PBEsol gives TiTe2 [Fd-3m] (on the lattice of SnTe2) a mean nearest-neighbor separation of 2.801 Å and a Ti-site bond length averaged over the 6 nearest neighbours of 2.801 Å. PBE predicts that ordered AgCd$_{0.5}$Mg$_{0.5}$ [Pmm2] (constrained to the Ag$_2$CdTl lattice) has a mean nearest-neighbor separation of 3.012 Å and a Mg-site bond length averaged over the 12 nearest neighbours of 3.130 Å. PBE predicts that PtTi$_3$GeSi$_3$ [Pm] (constrained to the PtNi$_3$GeSi$_3$ lattice) has a mean nearest-neighbor separation of 2.440 Å and a Ti-site bond length averaged over the 10 nearest neighbours of 2.588 Å. PBEsol gives SmOCl (samarium oxychloride) [P4/nmm] (+1.6% biaxial strain in (110), no Poisson relaxation) a mean nearest-neighbor separation of 2.555 Å, a shortest center-to-vertex distance in the Sm coordination polyhedron of 2.294 Å and a maximum distance from Sm to its first-shell neighbors of 2.294 Å. rev-vdW-DF2 gives Ti4SeTe7 [P3m1] (on the lattice of Mo4SeTe7) a mean nearest-neighbor separation of 2.719 Å and a Ti-site bond length averaged over the 6 nearest neighbours of 2.730 Å. PBE predicts that ordered BaZr$_{0.5}$Ti$_{0.5}$O$_3$ [P4mm] (+2% biaxial strain in (001), no Poisson relaxation) has a mean nearest-neighbor separation of 2.180 Å, a shortest center-to-vertex distance in the O coordination polyhedron of 1.793 Å and a maximum distance from O to its first-shell neighbors of 2.157 Å. PBE gives CuGaS2 [I-42d] (on the lattice of CuGaSe2) a mean nearest-neighbor separation of 2.441 Å and a S-site bond length averaged over the 4 nearest neighbours of 2.447 Å. PBEsol gives WSiC$_2$ [P3m1] (+2.25% shear deformation between [11$\bar{2}$0] and [0001]) a mean nearest-neighbor separation of 1.940 Å, a shortest center-to-vertex distance in the C coordination polyhedron of 1.887 Å and a maximum distance from C to its first-shell neighbors of 2.098 Å. PBE predicts that ordered Cd$_{0.4}$Zn$_{0.6}$Se$_{0.8}$Te$_{0.2}$ [Imm2] (+3% biaxial strain in (001), no Poisson relaxation) has a mean nearest-neighbor separation of 2.627 Å, a shortest center-to-vertex distance in the Cd coordination polyhedron of 2.718 Å and a maximum distance from Cd to its first-shell neighbors of 2.861 Å. PBEsol predicts that SrPbZr$_2$O$_6$ [I$\bar{4}$2m] (+3% biaxial strain in (001), no Poisson relaxation) has a mean nearest-neighbor separation of 2.225 Å, a shortest center-to-vertex distance in the Sr coordination polyhedron of 2.661 Å and a maximum distance from Sr to its first-shell neighbors of 2.963 Å. PBE gives Ti$_3$SiGe$_4$ [P3m1] (constrained to the Sn$_3$SiGe$_4$ lattice) a mean nearest-neighbor separation of 2.569 Å and a Ti-site bond length averaged over the 4 nearest neighbours of 2.744 Å. PBEsol predicts that a 2D sheet of WHfS$_4$ (constrained to the WMoS$_4$ lattice) has a mean nearest-neighbor separation of 2.408 Å, a vertical distance between the top and bottom atoms of 3.339 Å and a Hf-site bond length averaged over the 6 nearest neighbours of 2.473 Å. PBE+D3(BJ) gives Ti$_3$MoS$_8$ [P$\bar{6}$m2] (uniaxially strained by +2.4% along [11$\bar{2}$0], zero transverse strain) a mean nearest-neighbor separation of 2.418 Å, a shortest center-to-vertex distance in the S coordination polyhedron of 2.414 Å and a maximum distance from S to its first-shell neighbors of 2.439 Å. PBEsol gives AgIn [P$\bar{6}$m2] (+2% biaxial strain in (11$\bar{2}$0), no Poisson relaxation) a mean nearest-neighbor separation of 2.959 Å, a shortest center-to-vertex distance in the Ag coordination polyhedron of 2.959 Å and a maximum distance from Ag to its first-shell neighbors of 3.238 Å. PBE gives Au4V2O7 [P-3m1] (on the lattice of Tl4V2O7) a mean nearest-neighbor separation of 1.923 Å and a mean first-shell distance at the Au site of 2.903 Å. PBEsol predicts that GeC (germanium carbide) [Fm$\bar{3}$m] (constrained to the SiC lattice) has a mean nearest-neighbor separation of 2.018 Å and a Ge-site bond length averaged over the 6 nearest neighbours of 2.018 Å. PBEsol gives a sheet of Cd2SSe a mean nearest-neighbor separation of 2.670 Å, a vertical distance between the top and bottom atoms of 3.138 Å, an a of 3.803 Å and a mean first-shell distance at the Cd site of 2.714 Å. PBE gives Sr$_2$NbTiO$_6$ [P4/mmm] (uniaxially strained by +2% along [001], zero transverse strain) a mean nearest-neighbor separation of 2.161 Å, a shortest center-to-vertex distance in the Ti coordination polyhedron of 2.002 Å and a maximum distance from Ti to its first-shell neighbors of 2.038 Å. PBE predicts that a 2D sheet of TiSSe (constrained to the SnSSe lattice) has a mean nearest-neighbor separation of 2.542 Å, a vertical distance between the top and bottom atoms of 2.918 Å and a Ti-site bond length averaged over the 6 nearest neighbours of 2.569 Å. PBEsol gives BiVTe$_4$ [P2/m] (-3.6% biaxial strain in (001), no Poisson relaxation) a mean nearest-neighbor separation of 2.718 Å, a shortest center-to-vertex distance in the Te coordination polyhedron of 2.649 Å and a maximum distance from Te to its first-shell neighbors of 2.660 Å. r2SCAN+D3(BJ) gives AsGaSe$_2$Te [R3m] (constrained to the SbGaSe$_2$Te lattice) a mean nearest-neighbor separation of 2.714 Å and an As-site bond length averaged over the 6 nearest neighbours of 2.763 Å. r2SCAN predicts that a sheet of CdSeMoO6 (-3% biaxial strain in its plane) has a mean nearest-neighbor separation of 1.803 Å, a vertical distance between the top and bottom atoms of 8.069 Å, a shortest center-to-vertex distance in the Cd coordination polyhedron of 2.192 Å and a maximum distance from Cd to its first-shell neighbors of 2.192 Å. PBE gives a sheet of Sc2SeTe2 (+3% uniaxial strain in its plane, at right angles to a shortest lattice vector) a mean nearest-neighbor separation of 2.798 Å, a vertical distance between the top and bottom atoms of 6.624 Å, a shortest center-to-vertex distance in the Se coordination polyhedron of 2.645 Å, a maximum distance from Se to its first-shell neighbors of 2.666 Å and a transverse in-plane strain ε$_{trans}$ of -0.655 %. PBEsol predicts that Ge3Si3N8 [P-6] (-2.25% biaxial strain in the (0001) plane, other dimensions held) has a mean nearest-neighbor separation of 1.749 Å, a shortest center-to-vertex distance in the Ge coordination polyhedron of 1.815 Å and a maximum distance from Ge to its first-shell neighbors of 1.843 Å. r2SCAN predicts that ordered W$_{0.5}$Mo$_{0.5}$N [Cc] (+1.5% biaxial strain in (010), no Poisson relaxation) has a mean nearest-neighbor separation of 2.171 Å, a shortest center-to-vertex distance in the Mo coordination polyhedron of 2.148 Å and a maximum distance from Mo to its first-shell neighbors of 2.288 Å. PBEsol predicts that PbSiGe$_2$ [P3m1] (uniaxially strained by -2.25% along [11$\bar{2}$0], zero transverse strain) has a mean nearest-neighbor separation of 2.473 Å, a shortest center-to-vertex distance in the Ge coordination polyhedron of 2.402 Å and a maximum distance from Ge to its first-shell neighbors of 2.708 Å. r2SCAN+D3(BJ) gives ordered W$_{0.5}$Mo$_{0.5}$Se$_{0.75}$Te$_{1.25}$ [Pm] (+1.5% biaxial strain in (001), no Poisson relaxation) a mean nearest-neighbor separation of 2.657 Å, a shortest center-to-vertex distance in the Mo coordination polyhedron of 2.533 Å and a maximum distance from Mo to its first-shell neighbors of 2.901 Å. PBEsol predicts that Y$_3$Cu$_2$ [P6$_3$/m] (+3% biaxial strain in (11$\bar{2}$0), no Poisson relaxation) has a mean nearest-neighbor separation of 2.795 Å, a shortest center-to-vertex distance in the Y coordination polyhedron of 2.874 Å and a maximum distance from Y to its first-shell neighbors of 3.718 Å. PBEsol gives HfTi$_5$N$_6$ [C2/m] (uniaxially strained by +1.6% along [100], zero transverse strain) a mean nearest-neighbor separation of 2.098 Å, a shortest center-to-vertex distance in the N coordination polyhedron of 2.068 Å and a maximum distance from N to its first-shell neighbors of 2.190 Å. r2SCAN gives TlMnF3 [Pm-3m] (+2.25% uniaxial strain along [001], other dimensions held) a mean nearest-neighbor separation of 2.299 Å, a shortest center-to-vertex distance in the Tl coordination polyhedron of 2.991 Å and a maximum distance from Tl to its first-shell neighbors of 3.024 Å. PBE gives Co$_2$NiSi$_6$ [P$\bar{3}$m1] (+5.4% shear deformation between [1$\bar{1}$00] and [11$\bar{2}$0]) a mean nearest-neighbor separation of 2.294 Å, a shortest center-to-vertex distance in the Si coordination polyhedron of 2.283 Å and a maximum distance from Si to its first-shell neighbors of 2.767 Å. PBE gives GeSi5N8 [Pm] (+1.6% uniaxial strain along [100], other dimensions held) a mean nearest-neighbor separation of 1.758 Å, a shortest center-to-vertex distance in the Si coordination polyhedron of 1.730 Å and a maximum distance from Si to its first-shell neighbors of 1.779 Å.